We ran HSE06 hybrid DFT on hexagonal Li2Hf3O7 [No. 173] and found that its net magnetization is 0.00 μ_B/atom. When tetragonal RbScCrF6 [No. 99] is calculated with r2SCAN+U, the density is 3.35 g/cc and the E_hull (compound itself excluded from the hull) is 59 meV per atom. When monoclinic Pb3S2I2 [No. 12] is calculated with HSE06 hybrid DFT, the calculated E_g is 1.96 eV. When BaSeF [C2/m] is calculated with r2SCAN+rVV10, the volume per atom is 24.4 A^3/atom. We ran DFT (PBE) on AgCuF8 [C2/m] and found that its volume per atom is 15.6 A^3/atom. We ran r2SCAN+rVV10 on hexagonal Ac5SbSe4 [No. 194] and found that its E_form is -2.00 eV/atom. When tetragonal TaWOs [No. 107] is calculated with r2SCAN meta-GGA, the density is 19.21 g/cc, the cohesive energy (E_coh) is 8.04 eV/atom and the N(E_F) is 0.71 per eV per atom. We ran HSE06 hybrid DFT on Sr2PtO [R-3m] and found that its E_form is -1.56 eV/atom. When tetragonal CsFeRuAs2 [No. 129] is calculated with DFT (PBE), the volume per atom is 24.3 A^3/atom. When monoclinic Y3Sc2Al5B20 [No. 12] is calculated with r2SCAN meta-GGA, the E_form is -0.53 eV/atom. We ran r2SCAN+U on rhombohedral Mn2TiTcO6 [No. 148] and found that its E_form is -2.35 eV/atom. We ran r2SCAN+U on K2CrVCl6 [I4/m] and found that its volume per atom is 24.3 A^3/atom. We ran r2SCAN+rVV10 on tetragonal Li2SrGeTe4 [No. 121] and found that its E_form is -0.97 eV/atom. When monoclinic SrCa3MnO5 [No. 8] is calculated with r2SCAN+U, the net magnetization is 0.00 μ_B/atom. When hexagonal CaMgPt2As2 [No. 194] is calculated with DFT (PBE), the calculated E_g is 0.00 eV. We ran HSE06 hybrid DFT on orthorhombic TlSbO3 [No. 57] and found that its calculated E_g is 2.26 eV. We ran r2SCAN+D4 on Lu2Te5O13 [P-1] and found that its density is 6.71 g/cc and its E_hull (compound itself excluded from the hull) is -2 meV per atom. We ran r2SCAN+rVV10 on rhombohedral NbBS [No. 160] and found that its IP of the freestanding monolayer is 5.38 eV, its vacuum-level shift from one side of a freestanding layer to the other is 0.00 eV, its calculated band gap shift of the free-standing single layer relative to the bulk is 0.00 eV, its areal magnetization of an isolated monolayer is 0 μB per nm² and its E_exf is 25.4 meV/Å^2. We ran r2SCAN+U on hexagonal Ag2MoO3(SeO3) [No. 173] and found that its volume per atom is 14.5 A^3/atom. When V2BO4 [F-43m] is calculated with DFT (PBE), the E_form is -2.17 eV/atom. We ran r2SCAN meta-GGA on cubic ZnO2 [No. 205] and found that its E_form is -0.89 eV/atom. Experimentally, ZnO2 (Pa-3) has a formation enthalpy of -300 kJ/mol, or -1.04 eV/atom. When tetragonal BaOs2Ge2 [No. 139] is calculated with DFT (PBE), the volume per atom is 21.1 A^3/atom. When monoclinic Fe2O3(OH) [No. 12] is calculated with r2SCAN+U (remark: the magnetic order is undecided), the net magnetization is 0.57 μ_B/atom. We ran r2SCAN meta-GGA on tetragonal LaRh2Si2 [No. 139] and found that its incompressibility is 131 GPa.